compound, symmetry, case, functional, remark, result
Al6CoCu3Ni2, Cmmm, "Cd_Al center (8-fold site), Cd doping level: 8.33%", hybrid DFT (HSE06), -, density of states within about 0.4 eV of the Fermi level 0.216 states/eV per atom; spin polarisation near the Fermi level -12.42 %; net spin moment of the cell 2.625 μB; largest spin moment on one atom 1.417 μB
Al4CoCu3, P4/mmm, -, DFT (r2SCAN), -, lattice constant a 2.897 Å; lattice constant c 11.95 Å; density 5.920 g/cm³; mean distance to the nearest neighbour 2.516 Å; shortest distance between two atoms 2.457 Å
GeNiZr4, I422, "Sb_Ge center, 1 out of 4", PET-OMat-S (machine-learned potential), -, substitution energy 0.5 eV
Ca5Ir3O12, P-62m, "P substituting for O (5-fold site), 1 in 24", DFT (r2SCAN), -, lattice constant c 3.225 Å; mean distance from the doped site to its nearest neighbour 2.096 Å; change in volume per atom 3.983 %
Pd4In3Al, P4/mmm, "Cd substituting for In (next to 1 Al, 5 In and 8 Pd), 1 in 12", r²SCAN+SOC, doubtful: it includes the strain energy of another functional's geometry, substitution energy 0.1 eV
CoIn2NiSb2(11-20), R3m, 8.7 Å thin film, DFT (r2SCAN), -, density of states within about 0.2 eV of the Fermi level 0.586 states/eV per atom
As4AuLa2Pd3, C222, "Zr_La center, 1 out of 6", DFT-PBEsol, -, density of states within about 0.4 eV of the Fermi level 0.371 states/eV per atom
N2Sc4Te3, Pnma, -, LC-ωPBE, -, computed widest gap near the Fermi level 6.573 eV; computed gap between filled and empty levels 6.573 eV
BaIrAlO6, P312, "(11-20) surface, 7.6 Å film", r²SCAN+D3(BJ), -, electron affinity 5.8 eV
Ta2WMoS8, P3m1, "Y substituting for Ta (site 1 of 2), 1 in 6", DFT (r2SCAN), -, density of states within about 0.4 eV of the Fermi level 0.276 states/eV per atom
CCr2Rh2, -, "slab cut parallel to the (10-11) plane, ~9 Å thick, indexed on the ordered crystal's axes, outermost Cr replaced by Fe", DFT-PBEsol, -, mean distance to the nearest neighbour 2.165 Å; height between the outermost atoms 8.413 Å; distance from a replaced site to the nearest atom of the rest of the film 1.879 Å
Al4IrNi2Rh(11-20), R-3m, 4.2 Å thin film, DFT-PBEsol, -, work function 4.9 eV
AsCdPPb(010), Cc, 12.9 Å thin film, WC, -, ionization energy 4.9 eV
Y5SiSe4, I4/m, "(100) surface, 9.0 Å film", DFT-PBEsol, -, density of states within about 0.2 eV of the Fermi level 0.441 states/eV per atom
Ge3SbTe5Tl, Cm, "Bi_Te center (site 3 of 5), 1 out of 15", r²SCAN+SOC, doubtful: it includes the strain energy of another functional's geometry, substitution energy 0.9 eV
Al3CoMg2, P63/mmc, "neutral V_Mg center, 36 atoms per supercell", DFT (r2SCAN), -, density of states within about 0.4 eV of the Fermi level 0.512 states/eV per atom
AgBiMg(110), F-43m, 11.7 Å thin film, DFT (r2SCAN), -, mean distance to the nearest neighbour 2.804 Å; distance between the film's outermost nuclei 9.978 Å; shortest distance between two atoms 2.671 Å
Ba3O6Ti2, I4/mmm, -, DFT-PBEsol, -, bulk modulus 109 GPa
Ir4Nb5Pd(110), P4/mmm, 8.0 Å thin film, hybrid DFT (HSE06), -, density of states within about 0.2 eV of the Fermi level 0.648 states/eV per atom
In7Mg2(10-10), P-31m, 10.3 Å thin film, HSEsol, -, work function 3.7 eV
Hf4N4Nb, I4/m, -, DFT (r2SCAN), -, lattice constant a 7.049 Å; lattice constant c 4.551 Å
In2AlNAs2, P3m1, "(11-20) surface, 3.9 Å film", SG4, -, electron affinity 3.6 eV
MoN3Zr2(100), C2/m, 11.4 Å thin film, DFT (r2SCAN), -, work function 3.6 eV
Al4IrPt3Y2, P-4m2, "Ta_Y center, 1 out of 8", hybrid DFT (HSE06), -, density of states within about 0.4 eV of the Fermi level 0.416 states/eV per atom